Calculated properties

Nb3Mo13 (Amm2) (-1.6% biaxial strain in the (001) plane) was studied in r²SCAN, where its longest distance from Nb to its first shell of neighbours equals 2.778 Å and its strain normal to the (001) plane equals 1.607 %.